First-principles data

formula & system & functional & remark & ΔE_seg from a substitutional site in bulk TiSi₂ (negative = attractive) [eV] \\
\hline
Mn substituting for Si at the coincidence interface of C54 TiSi2(001) with N-terminated wurtzite AlN(000-1) & substituting for Si 2.9 Å from the interface plane, one solute atom per 0.79 nm², matched at 4:9 surface cells, rotated by 0.1°, AlN strained by 2.5% and 1.9%, with a the shortest axis and c the longest & r²SCAN & not checked against measurements; an idealized interface, with no sites tried inside the AlN & -1.73 \\